Calculated properties

Within r2SCAN meta-GGA, an O atom (of a hydroxyl; neighbours Ga at 1.88 Å (which has 5 O), Zn at 2.09 Å (5 O); H at 0.966 Å; 0.97 Å from the defect) at interstitial H (charge -1; as a hydroxyl; nearest metals Ga at 2.4 Å, Zn at 2.7 Å, Ga at 2.7 Å, Ga at 3.0 Å and Zn at 3.1 Å) in gallium zinc oxide (amorphous, 2 Ga per 1 Zn) (remark: such values missed their lab check; a learned potential made the glass; metals trap two of the electrons) is found to have a ¹⁷O quadrupole coupling C_Q (eQV_zz/h) of -6.82 MHz and an asymmetry parameter of the nuclear quadrupole interaction of 0.49. Within r2SCAN meta-GGA, an O atom (bonded to 3 Ga; 3.29 Å from the defect) at an O vacancy (charge 0; the missing O was bonded to 1 In, 1 Ga and 1 Zn; nearest metals Ga at 1.5 Å, In at 1.6 Å, Zn at 2.2 Å, Ga at 3.3 Å and Ga at 3.6 Å) in a-InGaZnO (In:Ga:Zn = 1:4:1) (remark: such values missed their lab check; a learned potential made the glass) is found to have a ¹⁷O quadrupole coupling C_Q (eQV_zz/h) of 4.37 MHz and an asymmetry parameter of the nuclear quadrupole interaction of 0.51. Within r2SCAN meta-GGA, an O atom (bonded to 1 Ga and 2 Zn; 2.70 Å from the defect) at interstitial H (charge +1; as a hydroxyl; nearest metals Ga at 2.6 Å, In at 2.7 Å, In at 2.7 Å, Ga at 3.0 Å and Zn at 3.4 Å) in amorphous form of InGaZnO₄ (remark: such values missed their lab check; a learned potential made the glass; includes a lasting rearrangement of the glass) is found to have a ¹⁷O quadrupole coupling C_Q (eQV_zz/h) of 6.25 MHz and an asymmetry parameter of the nuclear quadrupole interaction of 0.22. Within LAK on r2SCAN geometries, an O atom (bonded to 2 In and 2 Zn; 3.41 Å from the defect) at interstitial H (charge +1; as a hydroxyl; nearest metals Zn at 2.4 Å, Ga at 2.5 Å, In at 2.7 Å, In at 2.7 Å and In at 3.0 Å) in a-InGaZnO (In:Ga:Zn = 5:1:6) (remark: such values missed their lab check; a learned potential made the glass; includes a lasting rearrangement of the glass; the sign means little, as η is near 1) is found to have a ¹⁷O quadrupole coupling C_Q (eQV_zz/h) of 0.78 MHz.